Calculated properties

| crystal | space group | functional | result |
|---|---|---|---|
| BaHg₂F₈ | C2 | r²SCAN | electron density-of-states effective mass 23 m0; conduction-band effective DOS at 300 K 2.7e+21 cm^-3; energy difference from the first conduction band to the next with the same spin 0.00 eV; hole effective mass 29 m0; DOS effective mass m*_DOS (holes) 15 m0; effective valence band density of states (300 K) 1.5e+21 cm^-3 |
| SrZrGe2O7 | C2 | r²SCAN | electron density-of-states effective mass 0.50 m0; conduction-band effective DOS at 300 K 8.9e+18 cm^-3; energy of the next conduction band above the lowest one 0.75 eV; hole effective mass 3.4 m0; DOS effective mass m*_DOS (holes) 4.5 m0; effective valence band density of states (300 K) 2.4e+20 cm^-3 |
| scandium aluminate perovskite | - | r²SCAN | electron density-of-states effective mass 7.6 m0; conduction-band effective DOS at 300 K 5.3e+20 cm^-3; energy of the next conduction band above the lowest one 0.00 eV; hole effective mass 1.6 m0; DOS effective mass m*_DOS (holes) 2.2 m0; effective valence band density of states (300 K) 8.1e+19 cm^-3 |
| LiNp₂MoO₈ | Cmmm | r²SCAN | electron density-of-states effective mass 1.4 m0; conduction-band effective DOS at 300 K 4.1e+19 cm^-3; energy difference from the first conduction band to the next with the same spin 0.69 eV; hole effective mass 9.1 m0; DOS effective mass m*_DOS (holes) 10 m0; effective valence band density of states (300 K) 8.3e+20 cm^-3 |
| Ba₃Mo₂O₉ | R3̄c | r²SCAN | electron density-of-states effective mass 11 m0; conduction-band effective DOS at 300 K 9.2e+20 cm^-3; energy of the next conduction band above the lowest one 0.00 eV; hole effective mass 6.7 m0; DOS effective mass m*_DOS (holes) 6.2 m0; effective valence band density of states (300 K) 3.9e+20 cm^-3 |
| Na₄PuO₄ | C2/m | r²SCAN | electron density-of-states effective mass 0.90 m0; conduction-band effective DOS at 300 K 2.1e+19 cm^-3; energy difference from the first conduction band to the next with the same spin 0.57 eV; hole effective mass 20 m0; DOS effective mass m*_DOS (holes) 19 m0; effective valence band density of states (300 K) 2.1e+21 cm^-3 |
| BF3 | P21/c | r2SCAN+rVV10 | electron density-of-states effective mass 0.65 m0; conduction-band effective DOS at 300 K 1.3e+19 cm^-3; energy of the next conduction band above the lowest one 0.60 eV; hole effective mass 15 m0; DOS effective mass m*_DOS (holes) 16 m0; effective valence band density of states (300 K) 1.6e+21 cm^-3 |
| YAlWO₆ | P3̄1c | r²SCAN | electron density-of-states effective mass 1.3 m0; conduction-band effective DOS at 300 K 3.9e+19 cm^-3; energy of the next conduction band above the lowest one 0.08 eV; hole effective mass 3.0 m0; DOS effective mass m*_DOS (holes) 8.7 m0; effective valence band density of states (300 K) 6.4e+20 cm^-3 |
| C₁₅H₁₄CuIN₆O₂ | P1̄ | r2SCAN+rVV10 | electron density-of-states effective mass 8.3 m0; conduction-band effective DOS at 300 K 6e+20 cm^-3; energy of the next conduction band above the lowest one 0.00 eV; DOS effective mass m*_DOS (holes) 16 m0; effective valence band density of states (300 K) 1.6e+21 cm^-3; valence-band separation E_v1 − E_v2 0.15 eV |
| KBOF2 | P21/c | r²SCAN | electron density-of-states effective mass 0.60 m0; conduction-band effective DOS at 300 K 1.2e+19 cm^-3; energy of the next conduction band above the lowest one 0.84 eV; DOS effective mass m*_DOS (holes) 24 m0; effective valence band density of states (300 K) 2.9e+21 cm^-3; valence-band separation E_v1 − E_v2 0.00 eV |
| Li6NiFe(CO3)2(PO4)2 | Pm | r2SCAN+U | electron density-of-states effective mass 18 m0; conduction-band effective DOS at 300 K 1.9e+21 cm^-3; energy difference from the first conduction band to the next with the same spin 0.33 eV; hole effective mass 8.8 m0; DOS effective mass m*_DOS (holes) 9.3 m0; effective valence band density of states (300 K) 7.1e+20 cm^-3 |
| Rb₂GeF₆ (rubidium hexafluorogermanate) | P3̄m1 | r²SCAN | electron density-of-states effective mass 0.61 m0; conduction-band effective DOS at 300 K 1.2e+19 cm^-3; energy of the next conduction band above the lowest one 3.46 eV; hole effective mass 23 m0; DOS effective mass m*_DOS (holes) 36 m0; effective valence band density of states (300 K) 5.4e+21 cm^-3 |